At the r2SCAN+D3(BJ) level, ordered Mo0.25W0.75Se1.75Te0.25 (space group #156) shows a lattice constant a of 3.325 Å, a lattice constant c of 26.42 Å, a density of 8.719 g/cm³ and a mean distance to the nearest neighbour of 2.545 Å.
According to HSE06, Hf2Zr2C3O (space group #166) has a lowest optical phonon at the zone centre (negative if imaginary) of 97.42 cm⁻¹.
At the BEEF-vdW level, V3Mo2 (space group #166) shows a density of states within about 0.2 eV of the Fermi level of 0.929 states/eV per atom.
At the HSE06 level, rambergite (MnS) (udud magnetic order) shows a net moment of 0.00 μB per atom.
At the HSE12s+SOC level, NiRuAl3 (space group #107) (remark: doubtful: it includes the strain energy of another functional's geometry) shows an energy relative to the Cmmm order of -68.88 meV/atom.
At the PBEsol level, L10 FeNi (space group #123) (under 2 GPa pressure) shows a net moment of 1.56 μB per atom. Experiment gives Fe0.5Ni0.5 (alloy, Fm-3m) at ambient pressure a saturation moment per atom of 1.56 μB (single crystal, 300 K, disordered, volume magnetization).
According to r2SCAN, KGaGeO4 (space group #82) (remark: without LO-TO splitting) has a top optical phonon of 876 cm⁻¹.
At the r2SCAN level, NbSn (space group #139) shows a lattice constant a of 3.462 Å, a lattice constant c of 15.07 Å, a density of 7.785 g/cm³, a mean distance to the nearest neighbour of 2.880 Å and a shortest distance from Sn to another atom of 2.915 Å.
According to r2SCAN, Ti3Mo5 (space group #44) has a density of states within about 0.2 eV of the Fermi level of 1.089 states/eV per atom.
According to MACE-MPA-0 (machine-learned potential), Ca2PtNiO6 (space group #148) (remark: without LO-TO splitting) has a top optical phonon of 602 cm⁻¹.
At the HSE06+D3 level, bromoform (CHBr3) (space group P63) (at 1.5 GPa) shows a lattice constant a of 6.169 Å, a lattice constant c of 6.786 Å, a density of 3.753 g/cm³, a mean distance to the nearest neighbour of 1.582 Å, a shortest distance from H to its first shell of neighbours of 1.084 Å and a longest distance from H to its first shell of neighbours of 1.084 Å.
At the PBEsol level, Na2BeGeP2 (space group #156) shows a shear modulus (Hill average) of 25.57 GPa, a Young's modulus (Hill average) of 64.96 GPa, an elastic constant C11 of 138.8 GPa, an elastic constant C12 of 32.42 GPa and an elastic constant C13 of 12.78 GPa.
At the LDA level, Cs3H2F (space group #71) shows a hole mass (harmonic mean over directions) of 1.086 m_e and a median energy of the optical transitions of 7.586 eV.
According to r2SCAN+D3(BJ), V2CAs2 (space group R-3m) (+1.5% biaxial strain in the (0001) plane, other dimensions held) (remark: doubtful: the average over energy may be far from the value at the Fermi level itself, and can even change the other way) has a density of states within about 0.2 eV of the Fermi level of 0.597 states/eV per atom.
According to HSE06, ordered CuIn0.25Ga0.25Al0.5S2 (space group #38) has a calculated band gap of 1.98 eV.
At the SOGGA level, Ti3MoCu3 (space group #160) (under 1.5 GPa pressure) shows a calculated band gap of 0.00 eV.
According to HSE06, Ta3B2 (space group #127) has a volume of 12.6 Å³ per atom.
According to BEEF-vdW, tetragonal rutile VO2 has a density of states within about 0.2 eV of the Fermi level of 0.538 states/eV per atom, a spin polarisation near the Fermi level of 99.54 %, a largest spin moment on one atom of 1.074 μB and an energy relative to the fluorite structure of -332.5 meV/atom.
According to r2SCAN, H8NC3Cl (space group #14) (ε_[010] = +2.4%, uniaxial) has a longest distance from H to its first shell of neighbours of 1.096 Å.
According to r2SCAN, Hg3Be5S7Se (space group #156) has a calculated smallest direct gap of 0.642 eV.
At the r2SCAN level, ordered GaP0.4As0.2Sb0.4 (space group #119) (using the In5P2AsSb2 cell parameters) shows a mean distance to the nearest neighbour of 2.668 Å and a mean distance from the Ga site to its 4 nearest neighbours of 2.689 Å.
According to HSE06, corundum-type In2O3 (space group #167) (ε_[1-100] = -4.5%, uniaxial) has a mean electron mass of 0.21 electron masses. As measured, unstrained In2O3 (Ia-3) has an electron mass of 0.3 m_e (crystalline).
According to r2SCAN+SOC, Ni7PtSn8 (space group #164) (ε_[1-100] = -2.25%, uniaxial) has a density of states within about 0.4 eV of the Fermi level of 0.437 states/eV per atom.
At the mTASK level, CrAg5 (space group #12) shows a net moment of 0.00 μB per atom.